Simulation summary

Within PET-OMat-S (machine-learned potential), triclinic ordered MoS0.5Se1.5 in P-1 (remark: doubtful: it includes the strain energy of another functional's geometry) is found to have an E − E(Pm ordering) of -1.290 meV/atom.

Within HSE06+D3, monoclinic sulphur in C2/c (under biaxial strain of +0.75% in the (100) plane) is found to have a calculated smallest direct gap of 3.413 eV, a harmonic mean of the directional hole effective masses of 2.141 m₀, a strain energy Es of 0.008 meV/atom and an average in-plane stress (tensile positive) of 0.044 GPa.

LiNbO3-type magnesium metatitanate (uniaxial strain ∥ [1-100]: +2.25%) was studied in HSE06+BSE, where its exciton binding energy (lowest direct state) equals 0.893 eV, its photon energy of the first optically allowed exciton resonance equals 4.476 eV and its refractive index at λ = 589 nm from the Bethe–Salpeter equation equals 2.291. In experiments on unstrained MgTiO3 (geikielite (hexagonal), R-3), the refractive index is 2.19 (mean index).

rhombohedral Mg2HgZnSe4 in R3m (at the lattice parameters of Mg2HgZnS4) was studied in vdW-DF-cx, where its calculated smallest direct gap equals 1.054 eV.

monoclinic ZrV2Se4 in Cm was studied in DFT-LDA, where its net magnetic moment μ equals 0.01 μB/atom.

Ta7Ni in I4/mmm was studied in r2SCAN meta-GGA, where its volume per atom equals 17.1 A^3/atom.

Within HSE06 hybrid DFT, MgTe in P42/mnm (+1% uniaxial strain along [100], other dimensions held) is found to have a nearest-neighbor distance averaged over all atoms of 2.788 angstrom, a shortest Mg nearest-neighbour distance of 2.788 angstrom and a maximum distance from Mg to its first-shell neighbors of 2.824 angstrom.

orthorhombic ordered Mo0.5W0.5Ge2 in F222 was studied in GGA-PBEsol, where its volume per atom equals 14.9 A^3/atom.

rhombohedral Ti3GaVSe8 in R3m was studied in rMS-RPBEl, where its net magnetic moment μ equals 0.15 μB/atom.

Within HSE06+D3, triclinic decane in P-1 (at 0.5 GPa) (remark: doubtful) is found to have a harmonic mean of the directional hole effective masses of 2.483 m₀.

tetragonal cobalt oxyfluoride in P4_12_12 (uudd state) was studied in mTASK, where its maximum site-projected spin moment equals 2.964 μ_B.

monoclinic Ag2ZnAsSeS3 in Cm (ordered Cm structure with 50% unlike-atom pairs) was studied in r2SCAN meta-GGA, where its formation energy per atom equals -0.27 eV/atom.